Computed values

Crystal  Space group  Method  Result
FeSn2(CN)6  P-3, trigonal  r2SCAN+rVV10  rms displacement along one axis at 0 K (Fe) 0.041 Å; rms displacement along one axis at 0 K (Sn) 0.042 Å; rms displacement along one axis at 0 K (C) 0.062 Å; rms displacement along one axis at 0 K (N) 0.074 Å
SrPt(BO3)2  R-3, rhombohedral  r2SCAN meta-GGA  rms displacement along one axis at 0 K (Sr) 0.040 Å; rms displacement along one axis at 0 K (Pt) 0.026 Å; rms displacement along one axis at 0 K (B) 0.051 Å; rms displacement along one axis at 0 K (O) 0.056 Å
LaO  Fddd  r2SCAN+rVV10  rms displacement along one axis at 0 K (La) 0.036 Å; rms displacement along one axis at 0 K (O) 0.061 Å
LiSrBi  Pnma, orthorhombic  r2SCAN+rVV10  rms displacement along one axis at 0 K (Li) 0.097 Å; rms displacement along one axis at 0 K (Sr) 0.046 Å; rms displacement along one axis at 0 K (Bi) 0.036 Å
Na3Mn2SbO6  C2/m, monoclinic  r2SCAN+U  rms displacement along one axis at 0 K (Na) 0.062 Å; rms displacement along one axis at 0 K (Mn) 0.043 Å; rms displacement along one axis at 0 K (Sb) 0.030 Å; rms displacement along one axis at 0 K (O) 0.055 Å
LaCoSi  P4/nmm  r2SCAN+rVV10  rms displacement along one axis at 0 K (La) 0.035 Å; rms displacement along one axis at 0 K (Co) 0.041 Å; rms displacement along one axis at 0 K (Si) 0.048 Å
Mg14ZnNiO16  P4/mmm, tetragonal  r2SCAN+U  rms displacement along one axis at 0 K (Mg) 0.047 Å; rms displacement along one axis at 0 K (Zn) 0.039 Å; rms displacement along one axis at 0 K (Ni) 0.037 Å; rms displacement along one axis at 0 K (O) 0.051 Å
CoTaTe2  P3m1, trigonal  r2SCAN+rVV10  rms displacement along one axis at 0 K (Co) 0.038 Å; rms displacement along one axis at 0 K (Ta) 0.029 Å; rms displacement along one axis at 0 K (Te) 0.035 Å
CuNb2O6  Pbcn  r2SCAN meta-GGA  rms displacement along one axis at 0 K (Cu) 0.041 Å; rms displacement along one axis at 0 K (Nb) 0.033 Å; rms displacement along one axis at 0 K (O) 0.055 Å
CaPtAs  I41md  r2SCAN meta-GGA  rms displacement along one axis at 0 K (Ca) 0.055 Å; rms displacement along one axis at 0 K (Pt) 0.035 Å; rms displacement along one axis at 0 K (As) 0.043 Å
InSbS  C2/m  r2SCAN+rVV10  rms displacement along one axis at 0 K (In) 0.044 Å; rms displacement along one axis at 0 K (Sb) 0.044 Å; rms displacement along one axis at 0 K (S) 0.056 Å
MgMn2(PO4)2  P-1, triclinic  r2SCAN+U  rms displacement along one axis at 0 K (Mg) 0.057 Å; rms displacement along one axis at 0 K (Mn) 0.045 Å; rms displacement along one axis at 0 K (P) 0.041 Å; rms displacement along one axis at 0 K (O) 0.057 Å
C6H6N9Na3O3  P-62c  r2SCAN+rVV10  rms displacement along one axis at 0 K (Na) 0.070 Å; rms displacement along one axis at 0 K (C) 0.059 Å; rms displacement along one axis at 0 K (O) 0.079 Å; rms displacement along one axis at 0 K (N) 0.067 Å; rms displacement along one axis at 0 K (H) 0.151 Å
Sc2Ti4O9  Cc, monoclinic  r2SCAN+U  rms displacement along one axis at 0 K (Sc) 0.040 Å; rms displacement along one axis at 0 K (Ti) 0.039 Å; rms displacement along one axis at 0 K (O) 0.054 Å
wurtzite ZnTe  P63mc, hexagonal  r2SCAN+rVV10  rms displacement along one axis at 0 K (Zn) 0.050 Å; rms displacement along one axis at 0 K (Te) 0.039 Å
Y4Ti3GeO14  R-3m, rhombohedral  r2SCAN meta-GGA  rms displacement along one axis at 0 K (Y) 0.042 Å; rms displacement along one axis at 0 K (Ti) 0.042 Å; rms displacement along one axis at 0 K (Ge) 0.033 Å; rms displacement along one axis at 0 K (O) 0.054 Å
Hg4OF6  P63mc  r2SCAN meta-GGA  rms displacement along one axis at 0 K (Hg) 0.038 Å; rms displacement along one axis at 0 K (O) 0.055 Å; rms displacement along one axis at 0 K (F) 0.072 Å
PrCrGe3  P63/mmc  r2SCAN meta-GGA  rms displacement along one axis at 0 K (Pr) 0.038 Å; rms displacement along one axis at 0 K (Cr) 0.044 Å; rms displacement along one axis at 0 K (Ge) 0.041 Å
Sr2FeTaO6  P21/c, monoclinic  r2SCAN+U  rms displacement along one axis at 0 K (Sr) 0.041 Å; rms displacement along one axis at 0 K (Fe) 0.037 Å; rms displacement along one axis at 0 K (Ta) 0.026 Å; rms displacement along one axis at 0 K (O) 0.059 Å
ordered Ga0.25Al0.75N  Pm, monoclinic  r2SCAN meta-GGA  rms displacement along one axis at 0 K (Ga) 0.034 Å; rms displacement along one axis at 0 K (Al) 0.042 Å; rms displacement along one axis at 0 K (N) 0.048 Å
BaSc2Si3O10  P21/m, monoclinic  r2SCAN meta-GGA  rms displacement along one axis at 0 K (Ba) 0.037 Å; rms displacement along one axis at 0 K (Sc) 0.041 Å; rms displacement along one axis at 0 K (Si) 0.040 Å; rms displacement along one axis at 0 K (O) 0.057 Å
Cd2Ru(CN)6  P-31m, trigonal  r2SCAN meta-GGA  rms displacement along one axis at 0 K (Cd) 0.042 Å; rms displacement along one axis at 0 K (Ru) 0.037 Å; rms displacement along one axis at 0 K (C) 0.062 Å; rms displacement along one axis at 0 K (N) 0.072 Å
α-NiMoO4  -  r2SCAN+U  rms displacement along one axis at 0 K (Ni) 0.039 Å; rms displacement along one axis at 0 K (Mo) 0.032 Å; rms displacement along one axis at 0 K (O) 0.058 Å
delafossite CuCoO2  -  r2SCAN+U  rms displacement along one axis at 0 K (Cu) 0.044 Å; rms displacement along one axis at 0 K (Co) 0.032 Å; rms displacement along one axis at 0 K (O) 0.047 Å
ZnAl2S4  Fd-3m, cubic  r2SCAN meta-GGA  rms displacement along one axis at 0 K (Zn) 0.045 Å; rms displacement along one axis at 0 K (Al) 0.051 Å; rms displacement along one axis at 0 K (S) 0.047 Å
MgNiF5  P21/c, monoclinic  r2SCAN+U  rms displacement along one axis at 0 K (Mg) 0.053 Å; rms displacement along one axis at 0 K (Ni) 0.037 Å; rms displacement along one axis at 0 K (F) 0.062 Å
In3AlO6  R-3  r2SCAN meta-GGA  rms displacement along one axis at 0 K (In) 0.032 Å; rms displacement along one axis at 0 K (Al) 0.043 Å; rms displacement along one axis at 0 K (O) 0.052 Å
ZrOSe  P213, cubic  r2SCAN meta-GGA  rms displacement along one axis at 0 K (Zr) 0.034 Å; rms displacement along one axis at 0 K (O) 0.055 Å; rms displacement along one axis at 0 K (Se) 0.038 Å
ordered Mg0.75Zn0.25O  Pm-3m, cubic  r2SCAN meta-GGA  rms displacement along one axis at 0 K (Mg) 0.048 Å; rms displacement along one axis at 0 K (Zn) 0.039 Å; rms displacement along one axis at 0 K (O) 0.052 Å
YGa2  P6/mmm, hexagonal  r2SCAN meta-GGA  rms displacement along one axis at 0 K (Y) 0.040 Å; rms displacement along one axis at 0 K (Ga) 0.045 Å
NiPtF6  R-3, rhombohedral  r2SCAN+U  rms displacement along one axis at 0 K (Ni) 0.040 Å; rms displacement along one axis at 0 K (Pt) 0.029 Å; rms displacement along one axis at 0 K (F) 0.060 Å
Sb4Te3  R-3m  r2SCAN+rVV10  rms displacement along one axis at 0 K (Sb) 0.043 Å; rms displacement along one axis at 0 K (Te) 0.041 Å